DFT results

## bare W(110) versus amorphous Si3N4 with 4.3 NH2 and 4.3 NH per nm², initial uptake of MoOF4 after the inhibitor (dimethylamino)trimethylsilane (100 Pa; a full layer wherever it stays), precursor at 10 Pa
transition-state theory on optB88-vdW//r²SCAN+rVV10 (no better than guessing on published processes) results
remark: r2SCAN+rVV10 missed its lab check on sticking probabilities; first steps on ideal surfaces, not a film's selectivity; one patch of a glass that a learned potential made; the slab has a lower form; this approach missed its lab check on selectivity; uptake on W(110) may be too low
log10 of the ratio of the uptake rate on W(110) to that on Si3N4 at 550 °C: 0.0